Computed values

An O atom (bonded to 1 In, 2 Ga and 1 Zn; 3.68 Å from the defect) at interstitial H (charge +1; as a hydroxyl; nearest metals In at 2.6 Å, Zn at 2.6 Å, In at 2.6 Å, Ga at 2.7 Å and Zn at 2.9 Å) in a-InGaZnO4 model prepared by cooling at 3 K/ps was studied in LAK on r2SCAN geometries (remark: such values missed their lab check; a learned potential made the glass; includes a lasting rearrangement of the glass; the sign means little, as η is near 1), where its ¹⁷O quadrupole coupling constant (C_Q) equals -2.65 MHz.